Ru(0001) with 1.0 Cl per nm² on its terrace, etch step *RuO3 + *Cl → RuO3Cl(g) (the Ru is an adatom, and takes Cl from the terrace), 1.01 nm² cell by r²SCAN+rVV10 (remark: a structure isn't fully relaxed) → Ru-Cl separation at the saddle point (bond formed in the reaction) 2.77 Å, Ru–Cl separation at the saddle point (shortest of 3 bonds broken in the reaction) 2.47 Å, length of the longest of 3 scissile Ru-Cl bonds in the transition-state geometry 2.78 Å, lower bound on the imaginary frequency of the transition state 57 cm^-1
α-cristobalite SiO2(101) with 4.9 Cl per nm², reaction Ru(tmm)(CO)3 → Ru(tmm)(CO)2* + CO (Ru(tmm)(CO)3 = tricarbonyl(trimethylenemethane)ruthenium), 1.63 nm² cell by r²SCAN+rVV10 → dTS(Ru–Cl) of the bond formed in the reaction 3.05 Å, dTS(Ru–C) of the bond cleaved in the reaction 3.05 Å, lower bound on the imaginary frequency of the transition state 87 cm^-1, zero-point energy correction to the transition-state energy relative to the separated reactants -0.05 eV